Calculated properties

lautite (CuAsS) in Pnma, +2.25% biaxial strain in the (001) plane; vdW-DF-cx; DOS near EF (about ±0.4 eV) 0.098 states/eV per atom
Ge2V2Te5 in P-3m1, P-3m1 site ordering, fraction of unlike pairs = 0%; vdW-DF-C09 (remark: doubtful); DOS near EF (about ±0.4 eV) 0.785 states/eV per atom; spin polarization near EF 65.38 %
Pt3CoSi4 in P21/m; TPSS; DOS near EF (about ±0.4 eV) 0.250 states/eV per atom
Co3NiSi8 in C2/m, -1% uniaxial strain along [010]; DFT (LDA); DOS near EF (about ±0.4 eV) 0.281 states/eV per atom
CoCuIr4O8 in F-43m; RPBE (remark: doubtful); DOS near EF (about ±0.4 eV) 0.415 states/eV per atom; spin polarization near EF -10.34 %
Mn2SSe in R-3m, no spin; DFT-PBE; DOS near EF (about ±0.4 eV) 1.272 states/eV per atom; E − EFM (FM-initialized reference) 661.3 meV per Mn atom
Mg2Pd in P6222; DFT (LDA); DOS near EF (about ±0.4 eV) 0.350 states/eV per atom
Co2Ni3Si10 in I4/mmm; DFT-PBE; DOS near EF (about ±0.4 eV) 0.210 states/eV per atom
Ba4MoWCr2O12 in I4/mmm, on the lattice of Sr4MoWCr2O12; DFT (LDA); DOS near EF (about ±0.4 eV) 0.341 states/eV per atom; spin polarization near EF 30.94 %; largest on-site spin moment 1.905 μ_B
Bi2Te in P-3m1, (0001) in-plane biaxial strain of +1.5%; DFT-PBE (remark: doubtful); DOS near EF (about ±0.4 eV) 0.563 states/eV per atom
Nb5MoC3N3 in P3m1, -0.75% biaxial strain in the (0001) plane; DFT-PBE; DOS near EF (about ±0.4 eV) 0.425 states/eV per atom; strain energy per atom 2.586 meV per atom; mean biaxial stress (tension positive) -4.929 GPa
Hf2NbTi5Si8 in Pmm2; optB88-vdW; DOS near EF (about ±0.4 eV) 0.581 states/eV per atom
InGaSbBi in R3m; DFT-r2SCAN; DOS near EF (about ±0.4 eV) 0.085 states/eV per atom
InAgO in Cmme; DFT-r2SCAN (remark: doubtful: the average over energy may be far from the value at the Fermi level itself, and can even change the other way); DOS near EF (about ±0.4 eV) 0.121 states/eV per atom
monoclinic Nb6C5 in C2/m, +2.4% uniaxial strain along [100], other dimensions held; revPBE; DOS near EF (about ±0.4 eV) 0.362 states/eV per atom
HfW2TiO8 in Pm; rSCAN; DOS near EF (about ±0.4 eV) 0.371 states/eV per atom
RuCo4Si10 in C2/m, uniaxially strained by -0.75% along [010]; DFT-PBE; DOS near EF (about ±0.4 eV) 0.351 states/eV per atom; strain energy per atom 0.439 meV per atom; uniaxial stress (tension positive) -1.337 GPa
NbWMo2Se8 in P3m1, at 6 GPa; DFT (LDA); DOS near EF (about ±0.4 eV) 0.212 states/eV per atom
Ca2Mn2N in P4/mmm, (001) in-plane biaxial strain of -0.5%; DFT-PBEsol; DOS near EF (about ±0.4 eV) 0.833 states/eV per atom
GaB7N7P in Imm2; DFT (LDA); DOS near EF (about ±0.4 eV) 0.065 states/eV per atom
Ag3AlGa2S3Se3 in Cm; DFT-r2SCAN; DOS near EF (about ±0.4 eV) 0.457 states/eV per atom
Ta3NbCo8 in P3m1; DFT-PBEsol; DOS near EF (about ±0.4 eV) 1.441 states/eV per atom; spin polarization near EF -1.37 %; largest on-site spin moment 0.073 μ_B
Ti3TaCo8 in R3m; DFT-PBEsol; DOS near EF (about ±0.4 eV) 1.397 states/eV per atom; spin polarization near EF -3.93 %
Hf2TiNb4N7 in Imm2, [100], [001] shear strain component = +3.38%; WC; DOS near EF (about ±0.4 eV) 0.412 states/eV per atom